Calculated properties

rhombohedral ClCsO3 (R3m), -0.75% biaxial strain in the (11-20) plane by DFT (PBE) → energy difference ΔE with respect to the unstrained lattice 0.372 meV atom⁻¹, avg. in-plane stress (+ = tension) -0.161 GPa
SrLuAl4Ge4 (P2/m), +1.6% biaxial strain in the (001) plane by PET-MAD-S 1.6 (machine-learned potential) → energy difference ΔE with respect to the unstrained lattice 4.325 meV atom⁻¹, avg. in-plane stress (+ = tension) 1.973 GPa
cubic C4Ge3Si (P-43m), +3% biaxial strain in the (111) plane by GFN1-xTB (tight binding) → energy difference ΔE with respect to the unstrained lattice 26.08 meV atom⁻¹, avg. in-plane stress (+ = tension) 10.93 GPa
trigonal AlCu2InO4 (P-3m1), -1.6% biaxial strain in the (0001) plane by DFT (PBEsol) → energy difference ΔE with respect to the unstrained lattice 5.202 meV atom⁻¹, avg. in-plane stress (+ = tension) -3.965 GPa